{"compound": "orthorhombic NaTl3Br4", "space_group": "Cmmm", "system": "ε_[010] = +2%, uniaxial", "method": "DFT (PBEsol)", "energy relative to the unstrained cell [meV/atom]": 1.694, "uniaxial stress, positive in tension [GPa]": 0.779}
{"compound": "SnC", "space_group": "P42/mnm", "system": "+1% uniaxial strain along [001], other dimensions held", "method": "rev-vdW-DF2", "energy relative to the unstrained cell [meV/atom]": 1.304, "uniaxial stress, positive in tension [GPa]": 2.561}
{"compound": "Si-III", "system": "+0.5% isotropic strain within the (110) plane", "method": "DFT (PBEsol)", "energy relative to the unstrained cell [meV/atom]": 0.531, "mean in-plane stress, positive in tension [GPa]": 1.003}
{"compound": "tetragonal Co3CuAl2", "space_group": "P4mm", "system": "-3% isotropic strain within the (001) plane", "method": "MACE-MPA-0 (machine-learned potential)", "energy relative to the unstrained cell [meV/atom]": 5.518, "mean in-plane stress, positive in tension [GPa]": -2.203}